First-principles data

| formula | system | theory | remark | result |
|---|---|---|---|---|
| amorphous indium gallium zinc oxide with an atomic ratio of In:Ga:Zn = 3:2:1 | In atom (bonded to 6 O; 2.80 Å from the defect) at interstitial H (charge +1; as a hydroxyl; nearest metals Ga at 2.5 Å, In at 2.6 Å, In at 2.7 Å, In at 2.8 Å and In at 2.8 Å) | r²SCAN | such values missed their lab check, which had only other elements; a learned potential made the glass | ¹¹⁵In quadrupole coupling C_Q (eQV_zz/h) 172 MHz; quadrupole asymmetry parameter η 0.48 |
| amorphous indium gallium oxide with an atomic In:Ga ratio of 2:1 | In atom (bonded to 6 O; 3.89 Å from the defect) at an O vacancy (charge +2; the missing O was bonded to 4 In; nearest metals In at 1.8 Å, In at 2.3 Å, In at 2.5 Å, In at 2.8 Å and Ga at 3.5 Å) | HSE06 on r2SCAN geometries | such values missed their lab check, which had only other elements; a learned potential made the glass; includes a lasting rearrangement of the glass | ¹¹⁵In quadrupole coupling C_Q (eQV_zz/h) 197 MHz |
| amorphous indium zinc oxide with an atomic In:Zn ratio of 2:1 | In atom (bonded to 6 O; 3.80 Å from the defect) at interstitial H (charge -1; as H on metal; nearest metals Zn at 1.6 Å, Zn at 2.2 Å, Zn at 2.7 Å, In at 2.8 Å and Zn at 3.0 Å) | HSE06 on r2SCAN geometries | such values missed their lab check, which had only other elements; a learned potential made the glass; usually not the lowest form at this charge; includes a lasting rearrangement of the glass | ¹¹⁵In quadrupole coupling C_Q (eQV_zz/h) 139 MHz |
| amorphous In-Ga oxide (In:Ga = 3:1) | In atom (bonded to 5 O; to 6 O without the defect; 3.60 Å from the defect) at interstitial H (charge -1; as a hydroxyl; nearest metals In at 2.5 Å, In at 2.5 Å, In at 2.8 Å, In at 3.0 Å and In at 3.3 Å) | LAK on r2SCAN geometries | such values missed their lab check, which had only other elements; a learned potential made the glass; it may ionize in a larger cell; metals trap two of the electrons, and in HSE06 such forms are almost never as stable as charge +1; includes a lasting rearrangement of the glass; the sign means little, as η is near 1 | ¹¹⁵In quadrupole coupling C_Q (eQV_zz/h) 137 MHz |
| amorphous indium zinc oxide with an atomic In:Zn ratio of 5:1 | In atom (bonded to 6 O; 3.83 Å from the defect) at an O vacancy (charge +2; the missing O was bonded to 3 In and 1 Zn; nearest metals Zn at 1.3 Å, In at 2.3 Å, In at 2.4 Å, In at 2.9 Å and Zn at 3.2 Å) | HSE06 on r2SCAN geometries | such values missed their lab check, which had only other elements; a learned potential made the glass; includes a lasting rearrangement of the glass | ¹¹⁵In quadrupole coupling C_Q (eQV_zz/h) 176 MHz |
| In<sub>2</sub>O<sub>3</sub> with an amorphous structure | In atom (bonded to 5 O at 2.04 to 2.22 Å), defect-free, quenched sample 7 | r2SCAN with semicore states | such values missed their lab check, which had only other elements; a learned potential made the glass | ¹¹⁵In quadrupole coupling C_Q (eQV_zz/h) -181 MHz |